Task: estimate the r²SCAN result for the samarium oxychloride (001) surface in P4/nmm (remark: 4f levels left out).
Answer: ionization energy 7.7 eV

Task: estimate the r²SCAN result for the strontium tellurate (010) surface in Pbcn.
Answer: ionization energy 5.7 eV

Task: estimate the r²SCAN result for the rock-salt strontium oxide (100) surface.
Answer: ionization energy 3.8 eV

Q: What does r²SCAN+rVV10 give for the zircon-type scandium phosphate (100) surface?
A: The ionization energy is 7.9 eV.

Task: estimate the r²SCAN+rVV10 result for the (0001) surface of Pb2Sb2Te5 in P-3m1.
Answer: ionization energy 5.3 eV

Q: What does r²SCAN+rVV10 give for the KAgSe (001) surface in P4/nmm?
A: The ionization energy is 2.4 eV.

Task: estimate the r²SCAN result for the (001) surface of CuIn3P2Te2 in P-4m2.
Answer: ionization energy 5.7 eV

Q: What does r²SCAN+rVV10 give for the YInTe$_2$ (0001) surface in R$\bar{3}$m?
A: The ionization energy is 3.9 eV.

Task: estimate the r²SCAN result for the monoclinic lutetium oxide (20$\bar{1}$) surface.
Answer: ionization energy 6.5 eV

Task: estimate the r²SCAN result for the MgZnSe$_2$ (010) surface in Pmn2$_1$.
Answer: ionization energy 6.4 eV

Task: estimate the r²SCAN+rVV10 result for the (100) surface of Bi2Te2S in Pnma.
Answer: ionization energy 5.2 eV

Task: estimate the r²SCAN+rVV10 result for the ScInTe$_2$ (0001) surface in R$\bar{3}$m.
Answer: ionization energy 3.6 eV

Task: estimate the r²SCAN result for the Ga$_5$P$_3$Te$_3$ (010) surface in Cm.
Answer: ionization energy 5.4 eV

Task: estimate the r²SCAN result for the rubidium dichromate (100) surface in C2/c (spin-unpolarized).
Answer: ionization energy 7.2 eV

Q: What does r²SCAN give for the AgHgTeF (111) surface in Pmma?
A: The ionization energy is 4.9 eV.

Task: estimate the r²SCAN result for the chalcopyrite-type zinc silicon phosphide (110) surface.
Answer: ionization energy 5.8 eV

Q: What does r²SCAN+rVV10 give for the alpha-arsenic telluride (100) surface in C2/m?
A: The ionization energy is 4.9 eV.

Task: estimate the r²SCAN+rVV10 result for the wurtzite-stannite Ag$_2$HgSnSe$_4$ (010) surface.
Answer: ionization energy 5.3 eV

Q: What does r²SCAN+rVV10 give for the Ag$_2$HgSiS$_4$ (001) surface in I$\bar{4}$2m?
A: The ionization energy is 5.2 eV.

Task: estimate the r²SCAN+rVV10 result for the Dy$_2$Se$_2$S (100) surface in Pnma (remark: 4f levels left out).
Answer: ionization energy 6.2 eV

Task: estimate the r²SCAN+rVV10 result for the Sn$_3$Te$_2$Se (100) surface in Pnma.
Answer: ionization energy 4.5 eV

Task: estimate the r²SCAN+rVV10 result for the MgHg$_3$Se$_4$ (100) surface in P$\bar{4}$3m.
Answer: ionization energy 5.8 eV

Task: estimate the r²SCAN result for the K$_2$Sr$_2$Si$_2$O$_7$ (10$\bar{1}$0) surface in P$\bar{3}$1m.
Answer: ionization energy 3.6 eV

Q: What does r²SCAN+rVV10 give for the copper tungsten selenide (001) surface in I$\bar{4}$2m?
A: The ionization energy is 5.4 eV.

Q: What does r²SCAN give for the zinc thiogallate (101) surface in P$\bar{4}$2m?
A: The ionization energy is 6.5 eV.

Task: estimate the r²SCAN+D4 result for the (0001) surface of BiGeTe3 in P-31m.
Answer: ionization energy 5.3 eV

Q: What does r²SCAN give for the magnesium pyrosulfate (01$\bar{1}$) surface in P$\bar{1}$?
A: The ionization energy is 8.8 eV.

Task: estimate the r²SCAN result for the lithium tellurate (100) surface in P4$_1$22.
Answer: ionization energy 6.7 eV

Task: estimate the r²SCAN+rVV10 result for the AgCd$_3$Cl$_8$ (20$\bar{1}$) surface in C2/m.
Answer: ionization energy 7.5 eV

Q: What does r²SCAN give for the Ca$_2$(O$_2$)Cl$_2$ (001) surface in C2/m?
A: The ionization energy is 7.7 eV.

Q: What does r²SCAN give for the (110) surface of NaCaP in F-43m?
A: The ionization energy is 3.9 eV.

Task: estimate the r²SCAN result for the cesium lithium chromate (011) surface in P2$_1$/c (spin-unpolarized).
Answer: ionization energy 6.3 eV